r²SCAN+rVV10 run on clean CoSi2(111) surface with Si–Co–Si trilayer termination, N atom (bonded to 2 C and Zr) of intact adsorbed Zr(NMe2)4, coverage = 0.91/nm2 finished: bond length N-C = 1.45 Å, bond length N-Zr = 2.09 Å, height above the adsorbate-free surface's top heavy atom = 3.9 Å
r2SCAN run on Σ3 (110)/(114)[1-10] asymmetric tilt grain boundary of CsCl-structured NiAl finished: shortest Al-Al distance = 2.60 Å, shortest Al-Ni distance = 2.34 Å, shortest Ni-Ni distance = 2.39 Å
r²SCAN on r²SCAN+rVV10 geometries run on a-SiO2 (4.1 Si-CH3/nm²), surface Si atom (bonded to 2 O and C, and to Cl of the adsorbate; 1.9 Å below the adsorbate-free surface's top heavy atom) beside reacted ZrCl4 (split into Cl3Zr (on O) and Cl (on Si)), coverage = 0.69/nm2 (remark: one small patch, and a learned potential made the glass; other products may be lower) finished: Bader charge of Si (ground state) = 3.05 e, Bader charge of Si (with the core hole, counting its charge) = 2.75 e
DD-PBE0 run on interstitial H in amorphous In-Ga-Zn oxide (In:Ga:Zn = 2:1:3), 162-atom sample no. 3, Fermi level at the conduction band minimum, against ½H2 (remark: a learned potential made the glass; not checked against measurements) finished: formation energy at the most stable site (charge +1) = -0.69 eV, formation energy at the most stable site (charge -1, counting only the hydride at -1) = 0.30 eV
r²SCAN-D4//ωB97X-D3(BJ) run on SiH(OH)⁻ formation through loss of neutral OH in DEA to gaseous SiH(OH)2 (remark: not checked against measurements) finished: thermochemical threshold energy at 0 K = 3.59 eV
a collision-limit estimate on ωB97M(2)//PBE0-D3(BJ) run on gas-phase reaction Sc(iBu)3 → Sc(iBu)2 + iBu (remark: not checked against measurements) finished: log10 of an upper bound on the high-pressure rate constant in s⁻¹ (200 °C) = -12.6, log10 of an upper bound on the high-pressure rate constant in s⁻¹ (300 °C) = -6.8, log10 of an upper bound on the high-pressure rate constant in s⁻¹ (400 °C) = -2.7
LAK run on SrIrP (P213), r2SCAN structure finished: product ρλ of resistivity and mean free path (constant mean free path) = 37.9 ×10⁻¹⁶ Ω m²
r2SCAN run on fcc copper (111) junction with a 7-atomic-plane Ti-terminated rock-salt TiN(111) liner, bottom/middle/top, surface cell ratio 13:9:13, ε_max = 1%, in-plane rotation of close-packed rows between adjacent crystals 14° (lower interface), 14° (upper interface), leads co-oriented (remark: this method missed its lab check; an idealized interface) finished: work of adhesion (between the TiN and the upper Cu) = 3.70 J/m²
transition-state theory on ωB97M-V//r²SCAN+rVV10 run on (110) face of rutile TiO2 without adsorbates, etch step *OH + *OH → *O + H2O(g) (H2O forming from OH and a neighbouring OH; once the site has reacted with 2 HBr), 1.15 nm² surface cell (remark: not checked against measurements; sensitive to the slab's thickness; the initial surface may have a lower form; the products lie above the transition state) finished: log10 of the rate constant of crossing the barrier in s⁻¹ (25 °C) = -13.7, log10 of the rate constant of crossing the barrier in s⁻¹ (250 °C) = -2.2, log10 of the rate constant of crossing the barrier in s⁻¹ (600 °C) = 3.9
r2SCAN run on amorphous Ga-Zn oxide (Ga:Zn = 1:1), Ga atom (bonded to 4 O; 3.46 Å from the defect) at interstitial H (charge -1; as a hydroxyl; nearest metals Zn at 2.3 Å, Ga at 2.3 Å, Ga at 2.5 Å, Ga at 3.2 Å and Zn at 3.3 Å) (remark: not checked against measurements; a learned potential made the glass; it may ionize in a larger cell; metals trap two of the electrons, and in HSE06 such forms are almost never as stable as charge +1; includes a lasting rearrangement of the glass; without the cell's charged background, about 0.2 eV higher per unit of positive charge; with the core hole its sign may differ) finished: initial-state Ga 1s binding-energy shift (relative to its element's mean in the defect-free film) = -0.32 eV, initial-state Ga 1s binding-energy shift (relative to the same atom without the defect) = -0.01 eV
PBEsol run on a 4-atom Zn cluster on W(110), lowest form found, unreacted with the surface (remark: the same calculation in r2SCAN+rVV10 missed its lab check) finished: binding energy per atom against isolated adatoms (positive if bound) = 0.20 eV, energy to detach one atom as an isolated adatom = 0.34 eV, energy per atom relative to the bulk metal = -0.44 eV, binding energy per atom against free atoms (positive if bound) = 2.03 eV, energy to split into adsorbed clusters of 2 and 2 atoms = 0.44 eV
HSE06 on r²SCAN geometries run on a-InGaZnO4 (low density, 5.53 g/cc), O atom (bonded to 1 In, 1 Ga and 1 Zn; 2.77 Å from the defect) at interstitial H (charge -1; as a hydroxyl; nearest metals Ga at 2.4 Å, In at 2.6 Å, In at 2.7 Å, Ga at 2.7 Å and Ga at 2.9 Å) (remark: such values missed their lab check; a learned potential made the glass; metals trap two of the electrons, and in HSE06 such forms are almost never as stable as charge +1) finished: quadrupole coupling C_Q of ¹⁷O = 3.85 MHz